{"compound": "amorphous In-Ga-Zn-O (In:Ga:Zn = 1:3:2)", "system": "In atom (bonded to 6 O; to 5 O without the defect; 2.71 Å from the defect) at interstitial H (charge +1; as a hydroxyl; nearest metals Zn at 2.4 Å, Zn at 2.5 Å, In at 2.6 Å, Ga at 2.6 Å and In at 2.7 Å)", "method": "r2SCAN", "remark": "not checked against measurements; a learned potential made the glass; without the cell's charged background, about 0.2 eV higher per unit of positive charge; with the core hole its sign may differ", "In 1s BE shift (initial state only) vs. mean In BE of the defect-free film [eV]": -0.33, "initial-state In 1s core-level binding energy shift relative to the same atom in the defect-free structure [eV]": 0.08}
{"compound": "amorphous In-Ga-Zn-O (In:Ga:Zn = 2:1:2)", "system": "In atom (bonded to 5 O; 2.65 Å from the defect) at interstitial H (charge +1; as a hydroxyl; nearest metals In at 2.5 Å, In at 2.7 Å, In at 2.8 Å, Zn at 2.8 Å and In at 2.9 Å)", "method": "r2SCAN", "remark": "not checked against measurements; a learned potential made the glass; includes a lasting rearrangement of the glass; without the cell's charged background, about 0.2 eV higher per unit of positive charge; with the core hole its sign may differ", "In 1s BE shift (initial state only) vs. mean In BE of the defect-free film [eV]": 0.43, "initial-state In 1s core-level binding energy shift relative to the same atom in the defect-free structure [eV]": 0.16}
{"compound": "am-InGaZnO4", "system": "In atom (bonded to 5 O; 3.46 Å from the defect) at an O vacancy holding one H (charge -1; as H on metal; the missing O was bonded to 1 In, 1 Ga and 1 Zn; nearest metals In at 1.6 Å, Ga at 1.7 Å, Zn at 2.5 Å, Zn at 2.7 Å and Ga at 3.7 Å)", "method": "r2SCAN", "remark": "not checked against measurements; a learned potential made the glass; metals trap two of the electrons, and in HSE06 such forms are almost never as stable as charge +1; without the cell's charged background, about 0.2 eV higher per unit of positive charge; with the core hole its sign may differ", "In 1s BE shift (initial state only) vs. mean In BE of the defect-free film [eV]": -0.07, "initial-state In 1s core-level binding energy shift relative to the same atom in the defect-free structure [eV]": -0.03}
{"compound": "amorphous In-Ga-Zn-O (In:Ga:Zn = 4:2:3)", "system": "In atom (bonded to 6 O; 3.59 Å from the defect) at interstitial H (charge -1; as H on metal; nearest metals In at 1.8 Å, In at 2.2 Å, Zn at 2.4 Å, In at 2.5 Å and In at 3.1 Å)", "method": "r2SCAN", "remark": "not checked against measurements; a learned potential made the glass; usually not the lowest form at this charge; without the cell's charged background, about 0.2 eV higher per unit of positive charge; with the core hole its sign may differ", "In 1s BE shift (initial state only) vs. mean In BE of the defect-free film [eV]": -0.66, "initial-state In 1s core-level binding energy shift relative to the same atom in the defect-free structure [eV]": -0.15}
{"compound": "amorphous In-Ga-Zn oxide (In:Ga:Zn = 2:2:1)", "system": "In atom (bonded to 5 O; 2.74 Å from the defect) at interstitial H (charge +1; as a hydroxyl; nearest metals Ga at 2.5 Å, In at 2.7 Å, Ga at 2.8 Å, Zn at 2.8 Å and In at 2.9 Å)", "method": "r2SCAN", "remark": "not checked against measurements; a learned potential made the glass; without the cell's charged background, about 0.2 eV higher per unit of positive charge; with the core hole its sign may differ", "In 1s BE shift (initial state only) vs. mean In BE of the defect-free film [eV]": 0.04, "initial-state In 1s core-level binding energy shift relative to the same atom in the defect-free structure [eV]": -0.15}
{"compound": "amorphous In-Ga-Zn-O (In:Ga:Zn = 2:3:1)", "system": "In atom (bonded to 5 O; 3.51 Å from the defect) at interstitial H (charge +1; as a hydroxyl; nearest metals Ga at 2.4 Å, Zn at 2.8 Å, In at 2.8 Å, In at 3.4 Å and In at 3.5 Å)", "method": "r2SCAN", "remark": "not checked against measurements; a learned potential made the glass; without the cell's charged background, about 0.2 eV higher per unit of positive charge; with the core hole its sign may differ", "In 1s BE shift (initial state only) vs. mean In BE of the defect-free film [eV]": 0.18, "initial-state In 1s core-level binding energy shift relative to the same atom in the defect-free structure [eV]": 0.08}
{"compound": "amorphous In-Ga-Zn-O (In:Ga:Zn = 3:1:1)", "system": "In atom (bonded to 5 O and 1 H; to 6 O without the defect; 2.15 Å from the defect) at an O vacancy holding one H (charge -1; as H on metal; the missing O was bonded to 2 In and 1 Ga; nearest metals Ga at 1.9 Å, In at 2.2 Å, In at 2.5 Å, In at 3.5 Å and In at 3.7 Å)", "method": "r2SCAN", "remark": "not checked against measurements; a learned potential made the glass; it may ionize in a larger cell; metals trap two of the electrons, and in HSE06 such forms are almost never as stable as charge +1; without the cell's charged background, about 0.2 eV higher per unit of positive charge; with the core hole its sign may differ", "In 1s BE shift (initial state only) vs. mean In BE of the defect-free film [eV]": -0.11, "initial-state In 1s core-level binding energy shift relative to the same atom in the defect-free structure [eV]": 0.44}
{"compound": "amorphous In-Ga-O with In:Ga = 3:1", "system": "In atom (bonded to 5 O; 3.94 Å from the defect) at interstitial H (charge +1; as a hydroxyl; nearest metals In at 2.6 Å, In at 2.7 Å, In at 2.8 Å, Ga at 2.9 Å and In at 3.5 Å)", "method": "r2SCAN", "remark": "not checked against measurements; a learned potential made the glass; without the cell's charged background, about 0.2 eV higher per unit of positive charge; with the core hole its sign may differ", "In 1s BE shift (initial state only) vs. mean In BE of the defect-free film [eV]": 0.34, "initial-state In 1s core-level binding energy shift relative to the same atom in the defect-free structure [eV]": 0.08}
{"compound": "amorphous In-Ga-Zn-O (In:Ga:Zn = 2:1:3)", "system": "In atom (bonded to 6 O; 3.44 Å from the defect) at interstitial H (charge -1; as a hydroxyl; nearest metals Zn at 2.4 Å, Zn at 2.6 Å, In at 2.7 Å, In at 2.7 Å and Zn at 2.8 Å)", "method": "r2SCAN", "remark": "not checked against measurements; a learned potential made the glass; it may ionize in a larger cell; metals trap two of the electrons, and in HSE06 such forms are almost never as stable as charge +1; includes a lasting rearrangement of the glass; without the cell's charged background, about 0.2 eV higher per unit of positive charge; with the core hole its sign may differ", "In 1s BE shift (initial state only) vs. mean In BE of the defect-free film [eV]": -0.13, "initial-state In 1s core-level binding energy shift relative to the same atom in the defect-free structure [eV]": -0.20}
{"compound": "am-In2O3", "system": "In atom (bonded to 5 O; to 6 O without the defect; 2.62 Å from the defect) at an O vacancy holding one H (charge +1; as H on metal; the missing O was bonded to 4 In; nearest metals In at 1.8 Å, In at 2.6 Å, In at 2.6 Å, In at 3.6 Å and In at 3.6 Å)", "method": "r2SCAN", "remark": "not checked against measurements; a learned potential made the glass; includes a lasting rearrangement of the glass; without the cell's charged background, about 0.2 eV higher per unit of positive charge; with the core hole its sign may differ", "In 1s BE shift (initial state only) vs. mean In BE of the defect-free film [eV]": 0.19, "initial-state In 1s core-level binding energy shift relative to the same atom in the defect-free structure [eV]": 0.17}
{"compound": "amorphous In-Ga-Zn-O (In:Ga:Zn = 3:2:1)", "system": "In atom (bonded to 5 O; 2.62 Å from the defect) at an O vacancy (charge +2; the missing O was bonded to 2 In and 1 Ga; nearest metals In at 2.2 Å, Ga at 2.3 Å, In at 2.6 Å, In at 3.0 Å and Ga at 3.4 Å)", "method": "r2SCAN", "remark": "not checked against measurements; a learned potential made the glass; without the cell's charged background, about 0.2 eV higher per unit of positive charge; with the core hole its sign may differ", "In 1s BE shift (initial state only) vs. mean In BE of the defect-free film [eV]": 0.39, "initial-state In 1s core-level binding energy shift relative to the same atom in the defect-free structure [eV]": 0.45}
{"compound": "amorphous In-Ga-Zn-O (In:Ga:Zn = 4:1:1)", "system": "In atom (bonded to 6 O; 3.95 Å from the defect) at interstitial H (charge -1; as H on metal; nearest metals In at 1.8 Å, Zn at 2.1 Å, In at 2.6 Å, Zn at 2.8 Å and In at 3.0 Å)", "method": "r2SCAN", "remark": "not checked against measurements; a learned potential made the glass; usually not the lowest form at this charge; without the cell's charged background, about 0.2 eV higher per unit of positive charge; with the core hole its sign may differ", "In 1s BE shift (initial state only) vs. mean In BE of the defect-free film [eV]": 0.27, "initial-state In 1s core-level binding energy shift relative to the same atom in the defect-free structure [eV]": 0.09}
{"compound": "amorphous In-Ga-Zn-O (In:Ga:Zn = 10:1:1)", "system": "In atom (bonded to 6 O; to 5 O without the defect; 3.76 Å from the defect) at interstitial H (charge -1; as a hydroxyl; nearest metals In at 2.6 Å, In at 2.6 Å, In at 2.8 Å, In at 2.9 Å and In at 3.0 Å)", "method": "r2SCAN", "remark": "not checked against measurements; a learned potential made the glass; it may ionize in a larger cell; metals trap two of the electrons, and in HSE06 such forms are almost never as stable as charge +1; includes a lasting rearrangement of the glass; without the cell's charged background, about 0.2 eV higher per unit of positive charge; with the core hole its sign may differ", "In 1s BE shift (initial state only) vs. mean In BE of the defect-free film [eV]": -0.27, "initial-state In 1s core-level binding energy shift relative to the same atom in the defect-free structure [eV]": -0.29}
{"compound": "amorphous In-Zn oxide (In:Zn = 5:1)", "system": "In atom (bonded to 6 O; 3.87 Å from the defect) at an O vacancy holding one H (charge +1; as H on metal; the missing O was bonded to 4 In; nearest metals In at 2.2 Å, In at 2.3 Å, In at 2.5 Å, In at 2.7 Å and Zn at 2.9 Å)", "method": "r2SCAN", "remark": "not checked against measurements; a learned potential made the glass; without the cell's charged background, about 0.2 eV higher per unit of positive charge; with the core hole its sign may differ", "In 1s BE shift (initial state only) vs. mean In BE of the defect-free film [eV]": -0.06, "initial-state In 1s core-level binding energy shift relative to the same atom in the defect-free structure [eV]": -0.17}
{"compound": "amorphous In-Ga-Zn-O (In:Ga:Zn = 2:1:1)", "system": "In atom (bonded to 5 O; 3.55 Å from the defect) at interstitial H (charge -1; as a hydroxyl; nearest metals Ga at 2.5 Å, Ga at 2.6 Å, In at 2.8 Å, Ga at 3.1 Å and Ga at 3.1 Å)", "method": "r2SCAN", "remark": "not checked against measurements; a learned potential made the glass; it may ionize in a larger cell; metals trap two of the electrons, and in HSE06 such forms are almost never as stable as charge +1; includes a lasting rearrangement of the glass; without the cell's charged background, about 0.2 eV higher per unit of positive charge; with the core hole its sign may differ", "In 1s BE shift (initial state only) vs. mean In BE of the defect-free film [eV]": 0.18, "initial-state In 1s core-level binding energy shift relative to the same atom in the defect-free structure [eV]": -0.04}
{"compound": "amorphous In-Zn-O with In:Zn = 1:3", "system": "In atom (neighbours O at 2.07, 2.22, 2.27, 2.27 and 2.37 Å; H at 1.73 Å; nearest metal Zn at 2.90 Å; 1.73 Å from the defect) at an O vacancy holding one H (charge -1; as H on metal; the missing O was bonded to 3 In and 1 Zn; nearest metals In at 1.7 Å, Zn at 2.0 Å, Zn at 2.2 Å, Zn at 2.7 Å and Zn at 3.0 Å)", "method": "r2SCAN", "remark": "not checked against measurements; a learned potential made the glass; it may ionize in a larger cell; metals trap two of the electrons, and in HSE06 such forms are almost never as stable as charge +1; without the cell's charged background, about 0.2 eV higher per unit of positive charge; with the core hole its sign may differ", "In 1s BE shift (initial state only) vs. mean In BE of the defect-free film [eV]": -0.08, "initial-state In 1s core-level binding energy shift relative to the same atom in the defect-free structure [eV]": 0.04}